PBEsol run on Te4Se5 (space group P1), P1 order with 22% unlike pairs finished: relative energy taking the P1 atomic ordering with 89% unlike-species pairs as zero = 29.04 meV per atom